Simulation summary

BaMgZn₂ (R3m), -1% uniaxial strain along [0001] by DFT-HSE06 → calculated band gap 0.00 eV
PtPd₂Al (P4/mmm) by DFT-HSE06 → calculated band gap 0.00 eV